Computed values

crystal, space group, system, functional, remark, result, lab value
Ru-Co-Ni compound RuCo2Ni, "P-6m2, no. 187", "(11-20) face, film 7.7 angstroms in thickness", HSE06, "doubtful: the run may have ended in a false, metastable or unconverged electronic or spin state", electron work function 4.01 eV, -
CsRbSb2S4(100) slab, "C2, no. 5", film 7.9 angstroms in thickness, PBEsol, -, ionization energy 4.05 eV, -
Mn-Fe-Al compound Mn2FeAl, "F-43m, no. 216", -, PBEsol+DMFT, -, long-time d-shell moment in the paramagnet (maximum over sites) 3.175 μB; largest equal-time local magnetic moment of any d shell 3.432 μB, -
B1 hafnium carbide, -, "Pd(Hf), doped with 6.25% palladium", r2SCAN, -, lattice parameter a 4.630 angstrom; mean dopant-site bond length (CN = 6) 2.337 angstrom; relative change in volume per atom -0.673 %, -
4H-silicon carbide, "P63mc, no. 186", "Ag(Si) (site 1 of 2), doped with 25% silver", PBEsol+D3(BJ), -, computed width of the largest electronic gap close to EF 0.349 eV; computed E_LUMO − E_HOMO 0.000 eV, "undoped SiC (4H, P63mc): band gap = 3.3 eV"
Ba2CaSeO6(110) slab, "Fm-3m, no. 225", film 11.5 angstroms in thickness, r2SCAN, -, surface energy per unit area 1.31 J/m^2, -
Sc2V2O7, C2/m, "(010) surface, 8.9 Å film", PBEsol, doubtful: the gap is so narrow that the bands may be crossed or inverted, computed E_gap 0.06 eV, -
Ca-Ni compound Ca2Ni, "Cmcm, no. 63", "(001) face, film 4.0 angstroms in thickness", HISS, -, electron work function 2.54 eV, -
Ca-Hf-Ni compound CaHfNi2, "P4/mmm, no. 123", "(110) face, film 4.5 angstroms in thickness", PBEsol, -, density of states within about 0.2 eV of the Fermi energy 0.757 states/eV per atom, -
iron trigallide (FeGa3), "P42/mnm, no. 136", "Hg(Ga) (3-fold site), sublattice concentration 1/24", r2SCAN, doubtful, net spin magnetic moment per cell 1 μB; largest local spin magnetic moment μ_spin 0.999 μB, -
Sr-Y-Sn compound SrY2Sn9, "P4/mmm, no. 123", -, optB88-vdW, -, density of states within about 0.4 eV of the Fermi energy 0.491 states/eV per atom, -
potassium silver fluoride (KAg3F6), "Cmmm, no. 65", -, r2SCAN, -, crystal density 4.830 g cm⁻³; average nearest-neighbor distance ⟨dNN⟩ 2.173 angstrom; lattice parameter a 7.870 angstrom; b lattice parameter 11.60 angstrom; average distance d_avg from F to the 2 nearest atoms 2.198 angstrom, -